First-principles data

r2SCAN with semicore states predicts that a Ga atom (bonded to 4 O at 1.76 to 1.90 Å) in low-density a-InGaZnO$_{4}$ (ρ = 5.53 g/cm³) (melt-quench model no. 5, without defects) (remark: such values missed their lab check; a learned potential made the glass) has a quadrupole coupling C_Q of ⁷¹Ga of -29.4 MHz.

PBEsol ΔSCF on r2SCAN+rVV10 geometries gives a C atom (in C5H13O2Si; bonded to 3 H and C) of the adsorbed product of the step N-H* + Si(nPr)(OMe)3 → N-Si(nPr)(OMe)2* + MeOH on β-Si$_{3}$N$_{4}$ (0001) with surface densities of 6.0 nm⁻² for NH$_{2}$ and 6.0 nm⁻² for NH (adsorbed at a surface density of 0.67 × 10¹⁴ per cm²) (remark: its lab check passed, but had no case like this; the product may have lower forms) a core-level C 1s binding energy (from the vacuum level of the adsorbate-free surface, calibrated to one measured line) of 289.40 eV.

rev-vdW-DF2 gives the reaction Ru(chd)(CO)3* → Ru(cyclo[CH2CHCHCHCHCH])(CO)3* + H* on Ru(0001) precovered with 10.1 O per nm² (1.59 nm² cell, chd: 1,3-cyclohexadiene) (remark: this method missed its lab check on clean surfaces' barriers) an activation barrier from the adsorbed reactant of 1.21 eV, a reverse activation barrier from the separately adsorbed products of 0.90 eV and an energy of the transition state relative to the gas-phase reactant of -0.30 eV.

harmonic transition-state theory on RPBE//rev-vdW-DF2 predicts that the reaction Al(iPr-amd)(CH3)2* → Al(iPr-amd)(CH3)* + CH3* on Cu(111) (iPr-amd: N,N'-diisopropylacetamidinate) has a log10 of the backward rate constant in s⁻¹ (300 °C, per site at unit coverages) of 1.7 and a log10 of the reaction probability per collision from the gas (300 °C) of -26.1.

r2SCAN on r2SCAN+rVV10 geometries predicts that reacted SiH2(NEt2)2 (split into C4H12NSi (on O) and C4H10N (on Si)) on dehydrated amorphous SiO$_{2}$ with strained, exposed Si sites and 1.4 free OH/nm² (adsorbed at a surface density of 0.69 × 10¹⁴ per cm²) (remark: one small patch, and a learned potential made the glass; the surface is metastable, as it has a lower form; other products may be lower) has a shift of the vacuum level by the adsorbate (relative to the adsorbate-free surface) of -0.80 eV.

r2SCAN+rVV10//rev-vdW-DF2 predicts that the sublimation reaction 2 WSF$_{4}$(s) → W$_{2}$F$_{8}$S$_{2}$(g) (chain structure, space group Pca21, 8 formula units per primitive cell) (remark: the same calculation in rev-vdW-DF2 missed its lab check on differences between like compounds) has a static sublimation energy (no vibrations) of 106.3 kJ/mol and a sublimation enthalpy at 298 K of 101.7 kJ/mol.

ωB97M-V//ωB97X-D3(BJ) predicts that the gas-phase dissociation Si(NEtMe)(OMe)3⁺ → Si(OMe)3⁺ + NEtMe (remark: not checked against measurements) has a dissociation energy at 0 K of 2.78 eV.

rev-vdW-DF2 gives the band of the antisymmetric stretch of H bonded to two Si (one mode per cell) at the reacting site after the step Si2H5* → SiH* + SiH4(g) (at two bonded surface atoms (Si-Si2H5 and Si-H)) on Si(110) slab with H atoms on the remaining surface sites (supercell cross-section 1.3 nm²) (remark: the product may have lower forms) a harmonic wavenumber of 1288 cm-1.

DD-PBE0 on HSE06 geometries predicts that carbon substituting for oxygen neighboring an oxygen monovacancy in beta-gallium(III) oxide (C2/m) (charge +1, spin 1/2, on the O site with 3 Ga at a mean 1.91 Å and the O site with 4 Ga at a mean 2.01 Å, about Cs symmetry, nucleus: O with 3 Ga at 1.82 to 1.96 Å, 2.82 Å from the atom with the most spin, mean of 2 alike) (remark: this charge is never the stable one) has an isotropic ¹⁷O hyperfine coupling a of -26.4 MHz, an axial ¹⁷O hyperfine coupling b (A∥ = a + 2b) of -3.84 MHz, a quadrupole coupling eQVzz/h of ¹⁷O of 6.54 MHz and a net spin on the atom (in its Voronoi cell) of 0.025 electrons.

PBEsol + SOC + Landauer transport gives the Σ17 (530)[001] symmetric tilt grain boundary in C11b WSi2 (remark: the same calculation in r2SCAN missed its lab check on pure metals' clean boundaries; sensitive to the cell, as the crystal has few channels) a specific resistance of 8.97 fΩ m², a mean electron reflection probability of 54.4 % and a Landauer conductance per area of 0.06064 ×10¹⁵ S/m².

B2GP-PLYP-D3(BJ)//ωB97X-D3(BJ) gives the gas-phase DEA channel GeH$_{2}$(thf) + e⁻ → H⁻ + GeH(thf) (thf: tetrahydrofuran) (remark: not checked against measurements) a thermochemical threshold energy at 0 K of 2.43 eV.

r2SCAN+rVV10 predicts that Si on the Hf sublattice at the 180° domain boundary on (100) in polar orthorhombic Hf$_{0.5}$Zr$_{0.5}$O$_{2}$ (Pca2_1, No. 29) (with the tetragonal pattern reversed and the polar layers in register, cations ordered in planes that alternate along c, charge 0, defect at (0, 0, 0) of the non-polar parent's cell, one defect per 51 Å² of wall) (remark: not checked against measurements; the defect partly reverses its neighbours) has a size of its energy difference between the two domains of 0.018 eV.

rev-vdW-DF2//r2SCAN+rVV10 gives tricarbonyl(trimethylenemethane)ruthenium adsorbed on a full inhibitor layer of acetic acid (bound by AcOH + OH* → C2H3O2* + H2O; 4.1 per nm²), less one molecule per cell, on native oxide of molybdenum, modeled as amorphous MoO$_{3}$ with 4.1 OH per nm² (simulation cell cross-section 1.46 nm²) (remark: not checked against measurements; a structure isn't fully relaxed; one patch of a glass that a learned potential made; the reference layer relaxed to a lower form) a molecular adsorption energy (negative if bound) of -0.47 eV.

HSE06 on r2SCAN geometries gives an In atom (neighbours O at 2.13, 2.13, 2.14 and 2.14 Å; H at 1.83 Å; nearest metal Zn at 3.16 Å; 1.83 Å from the defect) at interstitial H (charge -1; as H on metal; nearest metals In at 1.8 Å, Zn at 2.1 Å, In at 2.6 Å, Zn at 2.8 Å and In at 3.0 Å) in amorphous In-Ga-Zn-O (In:Ga:Zn = 4:1:1) (remark: such values missed their lab check, which had only other elements; a learned potential made the glass; usually not the lowest form at this charge) a quadrupole coupling C_Q of ¹¹⁵In of -224 MHz and a field-gradient asymmetry η of 0.81.

RPBE//rev-vdW-DF2 gives Ni(cyclo[CCHCHCHCH])(NO)* dissociation to Ni(NO)* + cyclo[CCHCHCHCH]* over the Al/Ni-terminated (110) facet of NiAl (remark: this method puts whole depositions too far uphill) a reaction energy (each species adsorbed separately) of 0.47 eV.

r2SCAN meta-GGA predicts that the 4H polytype of SiC (P6₃mc) with gallium substituted for 2.78% of its carbon atoms (1.3×10²¹ dopants per cm³) (periodic array of neutral dopants, site beside 4 Si (hexagonal), at the undoped r2SCAN lattice, a competing form, moved to the site beside 4 Si (quasi-cubic), site symmetry 3m) (remark: not checked against measurements) has an energy relative to the preferred form with site symmetry 3m of 0.00 eV, a mean nearest-neighbor distance of Ga of 2.156 Å, a shortest nearest-neighbor distance of Ga of 2.134 Å, a longest nearest-neighbor distance of Ga of 2.163 Å, a displacement of Ga from the lattice site of 0.06 Å and a magnetic moment per dopant of 0.77 μB.

r2SCAN meta-GGA predicts that an extra Rh atom in amorphous W50Si20N30 (relaxed from the largest voids, mean over sites) (remark: a learned potential made the glass) has a Bader charge of Rh (at rest) of -0.67 e, a Bader volume of Rh (at rest) of 16.2 Å³, a magnetic moment of Rh (at rest) of 0.0 μB and a distance from Rh to its nearest atom (at rest) of 2.21 Å.

rev-vdW-DF2 gives the reaction AlH3(N(CH3)3)* → AlH2(N(CH3)3)* + H* on Al-terminated θ-CuAl2(001) precovered with 8.2 Cl per nm² (cell cross-section 1.46 nm^2) (remark: this method missed its lab check on clean surfaces' barriers; the saddle has no imaginary mode on a rigid slab; the surface itself rearranges; the layer rearranges into a higher form than its reference, and a lower one may exist; it binds differently on the clean surface) an energy of the transition state less that on the clean surface, both relative to the gas of -0.41 eV.

PBEsol (partly with r2SCAN force constants) + T-matrix and Boltzmann transport predicts that indium substituting for aluminum in aluminum antimonide (charge state 0, 1×10²⁰ defects per cm³) (remark: the same calculation in r2SCAN missed its lab check) has a mean phonon-defect scattering rate from the force-constant change alone (0.5 THz) of 0.0032 ns⁻¹, a mean phonon-defect scattering rate from the force-constant change alone (1 THz) of 0.10 ns⁻¹, a mean phonon-defect scattering rate from the force-constant change alone (1.5 THz) of 6.4 ns⁻¹, a mean phonon-defect scattering rate from the force-constant change alone (2 THz) of 14 ns⁻¹ and a mean phonon-defect scattering rate from the force-constant change alone (3 THz) of 2.9 ns⁻¹.

HSE06 hybrid DFT gives the Ti site occupied by Al in a stack of amorphous Ta$_{2}$O$_{5}$ between two TiN(001) contacts with an extra 5.2 O per nm² (electrode plane in contact with the oxide, interface 1, first shell of 5 N + 1 O, defect coverage 8.6×10¹³ cm⁻²) (remark: one site in one model; only its sign was checked against measurements) a shift of the electron barrier (positive if the effective work function rises) of 0.08 eV.

HSE06 on r2SCAN geometries gives an In atom (neighbours O at 2.04, 2.06, 2.07 and 2.07 Å; nearest metal In at 3.42 Å; 2.53 Å from the defect) at an O vacancy (charge +1; the missing O was bonded to 2 In and 1 Ga; nearest metals Ga at 1.8 Å, In at 2.5 Å, In at 2.6 Å, Ga at 2.9 Å and In at 3.6 Å) in amorphous In-Ga-O with In:Ga = 3:1 (remark: not checked against measurements; a learned potential made the glass; it may ionize in a larger cell; this method's Ga and In couplings were 30 to 70% too small in two measured radicals; the isotropic part lacks core polarization; this form is never the stable one in HSE06) an isotropic ¹¹⁵In hyperfine coupling of 115 MHz, a principal ¹¹⁵In hyperfine value (smallest in size) of 106 MHz, a principal ¹¹⁵In hyperfine value (middle in size) of 107 MHz and a principal ¹¹⁵In hyperfine value (largest in size) of 131 MHz.

r2SCAN+rVV10 gives zinc and hafnium co-doped GaN, rocksalt phase, at 16.7% and 16.7% of the cation sites, respectively (zero stress, one Ga$_{32}$Zn$_{8}$Hf$_{8}$N$_{48}$ special quasirandom structure (SQS)) (remark: not checked against measurements) a lattice constant a of 4.303 Å.

scalar-relativistic ωB97M-V gives the oxygen–chromium neutral-atom pair in isolation (lowest-lying state found, unrestricted orbitals) (remark: unlike r2SCAN's) a net number of unpaired spins (0.125 Å apart) of 0.00, a net number of unpaired spins (0.15 Å apart) of 0.00, a net number of unpaired spins (1.2 Å apart) of 2 and a net number of unpaired spins (1.3 Å apart) of 2.

ωB97M-V/SMD//B3LYP-D4 gives the aqueous-phase scission of the Si-O linkage by HCl in the Si(OSiH$_{3}$)$_{2}$(CH$_{3}$)-OSiH$_{3}$ cluster representing a low-κ SiCOH dielectric (1 M pre-complexed etchant, +3 explicit H2O, direct reaction, no adduct formed) (remark: this method missed its lab check) a Gibbs energy barrier at 25 °C (largest rise from the reactants or any minimum reached first) of 88.5 kJ/mol and a log10 of the Eyring rate per bond in s⁻¹ (25 °C, 1 mol/L of preassociated etchant) of -2.7.